Simulation summary

thermal ALD of PtSi on Si-terminated PtSi(011) (axes b < a < c) from Pt(acac)2, then Si3H8, doses: 10 Pa for 2 s then 100 Pa for 10 s, with 5 s purges, acac: acetylacetonate by a mean-field microkinetic model on RPBE//rev-vdW-DF2 (worse than guessing on published processes) (remark: this model missed its lab check; the model has no sink for the precursor's carbon, so any that stays limits growth; saturation is unsure, as dense layers rebuild the surface; no growth of PtSi; that may be false, as this functional puts deposition too far uphill) -> net areal density of Pt atoms added per cycle at 100 °C 0.00 atoms/nm², net areal density of Si atoms added per cycle at 100 °C 0.00 atoms/nm², net areal density of Pt atoms added per cycle at 200 °C 0.00 atoms/nm², net areal density of Si atoms added per cycle at 200 °C 0.00 atoms/nm², net areal density of Pt atoms added per cycle at 300 °C 0.00 atoms/nm², net areal density of Si atoms added per cycle at 300 °C 0.00 atoms/nm²